With r²SCAN+rVV10, we obtain for ThO2 [Fm-3m] a formation energy from the elements of -4.25 eV per atom. Measurements on it find a formation enthalpy of -1220 kJ/mol, or -4.21 eV/atom (298 K).
Calculations on TbNi2B5C [Imm2] with r2SCAN yield a formation energy from the elements of -0.26 eV per atom.
Calculations on La2Pt8B8H [P-1] (spin-restricted) with r2SCAN yield a formation energy from the elements of -0.48 eV per atom.
With r²SCAN+rVV10, we obtain for BaSrPtAl [P3m1] a formation energy from the elements of -0.62 eV per atom.